Simulation summary

barium peroxide (110) (I4/mmm) deposited on Sr4As2O(110) (I4/mmm)
functional: r2SCAN+rVV10
work of separation per unit area: 0.92 J/m2
minimum interfacial distance: 2.37 Å
interface dipole (ID): -0.87 eV

hafnium disilicide (001) (Cmcm) deposited on iridium monosilicide (011) (Pnma)
functional: r2SCAN+rVV10
work of separation per unit area: 2.78 J/m2
minimum interfacial distance: 2.33 Å
ΔΦ (film relative to the substrate): -0.53 eV

P6/mmm YCu5(0001) on Fm-3m CaF2(111)
functional: r2SCAN+rVV10
minimum interfacial distance: 2.11 Å
interface dipole (ID): 0.47 eV

Si2CN4(100) (Aea2) deposited on germanium telluride (11-20) (R3m)
functional: r2SCAN+rVV10
work of separation per unit area: 0.63 J/m2
minimum interfacial distance: 1.91 Å
interface dipole (ID): 0.96 eV

trinickel phosphide (110) (I-4) deposited on carbon(111) (Fd-3m)
functional: r2SCAN+rVV10
minimum interfacial distance: 1.90 Å

tantalum arsenide (001) (I4_1md) deposited on diiron boride (001) (I4/mcm)
functional: r2SCAN+rVV10
work of separation per unit area: 2.90 J/m2
minimum interfacial distance: 2.22 Å
ΔΦ (film relative to the substrate): -1.01 eV

tungsten trioxide (001) (P4/nmm) with a lanthanum oxide (01-11) (P-3m1) overlayer
functional: r2SCAN+rVV10 with HSE06 band edges
band offset VBM(film) − VBM(substrate): 1.13 eV
band offset CBM(film) − CBM(substrate): 4.74 eV

substitutional Al on Ge or Si sites at the Ge/Si(111) interface, sheet concentration of 1.95×10¹⁴ atoms/cm²
functional: r²SCAN
relative energy when substituting for Si in the bulk-like region of Si (main interface site = 0): 0.60 eV
E(Si site, 6th atomic layer of Si) − E(main interface site): 0.59 eV
energy change on moving the impurity from the main interface site to a substitutional site in the third atomic layer of Si: 0.53 eV
energy at the substitutional site in the second Si atomic layer relative to the main interface site: 0.45 eV
energy change on moving the impurity from the main interface site to a substitutional site in the first silicon atomic layer: 0.32 eV
energy change on moving the impurity from the main interface site to a substitutional site in the first germanium atomic layer: 0.10 eV